DFT results

Experiment gives Si0.5Ge0.5 (alloy, amorphous) an optical gap of 1.43 eV (film, hydrogenated a-Si,Ge:H, about 50 at.% Ge, magnetron sputtered, Tauc plot). According to HSE06@PBE, ordered Si₀.₅Ge₀.₅ in #44 (-1.5% isotropic strain within the (100) plane) has a calculated band gap of 0.86 eV.
At the PBE level, Ta₂WMoC₄ in #38 (+3% isotropic strain within the (010) plane) shows a calculated band gap of 0.00 eV.